Computed values

formula & symmetry & system & method & ionization potential (IP) [eV] & observed \\
\hline
calcite-type GaBO3 & R-3c & (10-14) surface & DFT-r2SCAN & 7.8 & - \\
IrPS & No. 198 & (1 0 0) facet & DFT-r2SCAN & 5.2 & - \\
CrO₅Ti & No. 85 & (0 0 1) facet, spin polarisation off & r2SCAN+rVV10 & 9.2 & - \\
AcOI & P4/nmm & (001) surface & r2SCAN+rVV10 & 6.8 & - \\
ClGeS₃ & No. 155 & (0001) facet & r2SCAN+D4 & 6.3 & - \\
Br₂Na₂OTl₂ & No. 139 & (0 0 1) facet & rev-vdW-DF2 & 5.5 & - \\
BaBe₂O₃ & No. 166 & (0001) facet & r2SCAN+rVV10 & 5.3 & - \\
KNaP₂Th & No. 164 & (011̄4) facet & r2SCAN+rVV10 & 2.8 & - \\
zavaritskite (BiOF) & P4/nmm & (001) surface & r2SCAN+rVV10 & 7.0 & - \\
rock-salt PbTe & - & (1 0 0) facet & DFT-r2SCAN & 4.8 & PbTe (Fm-3m): ionisation energy = 5 eV (photoemission threshold) \\
cubic Cl₆K₂Sn & No. 225 & (1 1 1) facet & r2SCAN+rVV10 & 7.3 & - \\
TaO2F & P4/mmm & (101) surface & r2SCAN+rVV10 & 8.1 & - \\
I-Cu₂S₄W & - & (0 0 1) facet & r2SCAN+rVV10 & 5.9 & - \\
antiperovskite BiNSr₃ & - & (1 1 0) facet & r2SCAN+rVV10 & 1.9 & - \\
vacancy-ordered double perovskite Cl₆K₂Pd & No. 225 & (1 1 1) facet & r2SCAN+rVV10 & 7.1 & - \\
F₃LiPb & No. 221 & (1 1 0) facet & DFT-r2SCAN & 7.8 & - \\